Simulation summary

According to rev-vdW-DF2, a single Ta-for-Ti substitution 1.3 Å deep in the Si-terminated C49-TiSi2(021) slab (axes a < c < b) (remark: this method missed its lab check on pure metals; the real surface would probably be partly covered by its own adatoms) has a substitution energy of Ta for Ti relative to bulk Ta and bulk Ti of 0.52 eV and a solute segregation energy (zero at the corresponding site 4.5 Å deep, negative where this site is more stable) of -0.09 eV.